| Crystal | Symmetry | System | Theory | Calculated band gap [eV] |
|---|---|---|---|---|
| phenacite-type Ge3N4 (0001) | - | 4.7 Å film | HSE06@PBE | 1.34 |
| TaWMo2 | Fm-3m | (110) surface, 9.1 Å film | PBEsol | 0.00 |